Ba2AlBiO6 in Fm-3m; DFT (r2SCAN) (remark: without LO-TO splitting); highest optical phonon frequency at Γ: 684 cm-1
MgCdInBi in Pmmm; DFT (r2SCAN); cell volume per atom: 25.4 Å³/atom
CaZnGe in F-43m; DFT (PBEsol) (remark: doubtful); EPC constant λ: 0.144; electron MFP at 300 K: 15.66 nm
ScZrZn4Ga2 in P-6m2; DFT (PBEsol); calculated band-gap energy: 0.00 eV